Calculated properties

r2SCAN+rVV10 run on Al3Sc (111)/TiSi2 (010) (C54 type) finished: interface separation energy = 2.64 J/m^2, min(W_sep, 2γ_metal) = 2.64 J/m^2, angle of contact = 41 deg, vertical distance across the interface = 1.88 Å
r2SCAN+rVV10 with HSE06 band edges run on Mo (110)/wurtzite-structured ZnO (11−20) finished: electron injection barrier = -0.45 eV
r2SCAN+rVV10 run on ScPdSb (110) deposited on SiC (110) [F-43m] finished: work of separation per unit area = 2.33 J/m^2, shortest nearest-neighbour distance across the interface = 2.21 Å, dipole-induced potential shift at the interface = -1.10 eV
r2SCAN+rVV10 run on ThRh3 (110) deposited on NbP (101) finished: work of separation per unit area = 4.57 J/m^2, shortest nearest-neighbour distance across the interface = 2.19 Å, contact potential difference V_CPD = -1.23 eV
HSE06 + spin-orbit coupling run on Ge0.125Si0.875/Si interface grown on Si(110) finished: electron barrier from Ge0.125Si0.875 into Si = -0.032 eV, hole barrier from Ge0.125Si0.875 into Si = 0.139 eV, calculated bandgap of Ge0.125Si0.875 = 1.016 eV, calculated bandgap of Si = 1.123 eV
r2SCAN with hybrid band edges run on film of a-Al0.9Er0.1O1.5 on GaN (remark: a learned potential made the glass; this method failed a lab check: barrier for electrons; 4f levels left out) finished: CBO (Al0.9Er0.1O1.5 minus GaN) = 2.542 eV
r2SCAN+rVV10 with HSE06 band edges run on AgCd2GaS4 (010) deposited on TlErS2 (0001) (remark: 4f levels left out) finished: hole barrier from AgCd2GaS4 into TlErS2 = -1.29 eV, electron barrier from TlErS2 into AgCd2GaS4 = -0.87 eV
r2SCAN meta-GGA run on amorphous SiO2/largely crystalline HfO2 with a layer of Eu oxide at 3.6×10¹⁴ cations/cm² (remark: a learned potential made the glass; this method failed its lab check) finished: threshold voltage shift = -0.260 V, extra thickness = 1.367 Å, relative energy per cation (crystalline oxide = 0) = -0.229 eV
r2SCAN+rVV10 run on Au (001)/δ-MoN-structured MoN (10−10) finished: interface separation energy = 1.95 J/m^2, min(W_sep, 2γ_metal) = 1.95 J/m^2, angle of contact = 66 deg, vertical distance across the interface = 1.87 Å
HSE06 + spin-orbit coupling run on Ga0.625Al0.375N/GaN interface grown on GaN(0001) finished: electron barrier from Ga0.625Al0.375N into GaN = -0.422 eV, calculated bandgap of Ga0.625Al0.375N = 3.881 eV, calculated bandgap of GaN = 3.223 eV
HSE06 + spin-orbit coupling run on Ga0.1875Al0.8125As/Ge0.90625Si0.09375 interface grown on Ge(110) finished: hole barrier from Ga0.1875Al0.8125As into Ge0.90625Si0.09375 = -1.086 eV, calculated bandgap of Ga0.1875Al0.8125As = 1.959 eV, calculated bandgap of Ge0.90625Si0.09375 = 0.749 eV
r2SCAN+rVV10 run on Ru (10-10) deposited on KBiS2 (10-14) (remark: this method failed a lab check: work of separation) finished: work of separation per unit area = 2.34 J/m^2
r2SCAN+rVV10 with HSE06 band edges run on LaPd3 (100) deposited on PbS (100) (remark: this method failed a lab check: a barrier's change between two metals on one substrate) finished: hole injection barrier = 0.17 eV
r2SCAN+rVV10 with HSE06 band edges run on monolayer MoSe2 on Ga(010) (remark: this method failed a lab check: a barrier's change between two contacts, against spectra) finished: electron injection barrier = 0.674 eV, hole injection barrier = 1.131 eV
r2SCAN meta-GGA run on Gd on top of CdS (000-1) finished: γ_int = -4.12 J/m^2
r2SCAN+rVV10 run on PdTe (10-10) deposited on RbTmS2 (10-14) finished: shortest nearest-neighbour distance across the interface = 3.43 Å, dipole-induced potential shift at the interface = 0.65 eV
r2SCAN+rVV10 run on Au (001)/paratellurite-structured TeO2 (101) finished: vertical distance across the interface = 2.36 Å
r2SCAN+rVV10 run on Fm-3m LaTe(100) on F-43m YNiBi(100) finished: shortest nearest-neighbour distance across the interface = 2.68 Å, dipole-induced potential shift at the interface = -0.66 eV
r2SCAN meta-GGA run on Gd3Si5 on top of SiGe (110) finished: γ_int = 0.72 J/m^2
r2SCAN+rVV10 run on In2Se3-oct/TiNBr vdW heterojunction finished: binding energy E_b = 11.20 meV Å⁻², d_interlayer = 3.485 Å, interface dipole (ID) = 0.037 eV
r2SCAN with HSE06 band edges run on crystalline Hf3ZrN4 on amorphous HfSiO4 with 7 O/nm² between them (remark: a learned potential made the glass; doubtful) finished: hole injection barrier = 4.299 eV
r2SCAN+rVV10 run on MgF2 (101) deposited on La2Si2O7 (001) finished: work of separation per unit area = 1.17 J/m^2, shortest nearest-neighbour distance across the interface = 1.99 Å, dipole-induced potential shift at the interface = 0.98 eV
r2SCAN+rVV10 run on AuSn (10-10) deposited on Bi2MoO6 (110) (remark: this method failed a lab check: work of separation) finished: work of separation per unit area = 0.58 J/m^2
r2SCAN+rVV10 with HSE06 band edges run on Sb2Te3 on SbI3 finished: electron barrier from SbI3 into Sb2Te3 = -0.449 eV
r2SCAN+rVV10 run on rhombohedral Ga2O3 (0001) deposited on Mo (111) (remark: an idealized interface; this method failed its lab check) finished: inverse interface capacitance with both electronic and lattice screening = 0.1 m²/F, interface contribution to EOT (relaxed ions) = 0.0 Å
HSE06 + spin-orbit coupling run on Hg0.3125Zn0.25Mg0.4375Se/Al0.8125Ga0.1875As0.25Sb0.75 interface grown on InP(110) (remark: this method failed a lab check: barrier for electrons) finished: electron barrier from Hg0.3125Zn0.25Mg0.4375Se into Al0.8125Ga0.1875As0.25Sb0.75 = 0.844 eV
r2SCAN+rVV10 with HSE06 band edges run on F-43m AlAs(110) on P4mm BaTiO3(110) finished: hole barrier from AlAs into BaTiO3 = 3.26 eV, electron barrier from BaTiO3 into AlAs = 1.95 eV
r2SCAN meta-GGA run on crystalline NbZrN2 electrode on a-HfO2, with 7 O/nm² at the interface (remark: a learned potential made the glass; this method failed its lab check) finished: effective work function (EWF) = 4.671 eV
r2SCAN+rVV10 run on CrO2 (101) deposited on Ta3AlC2 (0001) finished: work of separation per unit area = 4.93 J/m^2, shortest nearest-neighbour distance across the interface = 1.97 Å, contact potential difference V_CPD = 0.73 eV
r2SCAN+rVV10 run on Cd(0001) on TaN(001) (rock salt structure) finished: angle of contact = 0 deg, vertical distance across the interface = 2.72 Å
r2SCAN+rVV10 with HSE06 band edges run on ZrN (100) deposited on Cu2HgGeS4 (110) (remark: this method failed a lab check: a barrier's change between two metals on one substrate) finished: electron injection barrier = 0.51 eV, hole injection barrier = 0.58 eV
r2SCAN+rVV10 run on CsAuCl3 (001) deposited on BaSb2O6 (10-12) finished: work of separation per unit area = 0.31 J/m^2, shortest nearest-neighbour distance across the interface = 2.65 Å, dipole-induced potential shift at the interface = -0.88 eV